Simulation summary

At the HSE06 fit to orders level, CoF3 (cobalt trifluoride) [#15] (transition: Néel) shows a mean-field T_N from exchange constants fitted to magnetic orderings in HSE06 of 453 K, a Curie-Weiss temperature from HSE06 energy mapping of -474 K, a spin-wave bandwidth (HSE06, total-energy mapping) of 59 meV and a spin-wave velocity (HSE06, total-energy mapping) of 19.5 km/s.
According to r2SCAN+rVV10, defect chalcopyrite magnesium gallium selenide has a bulk modulus of 40 GPa.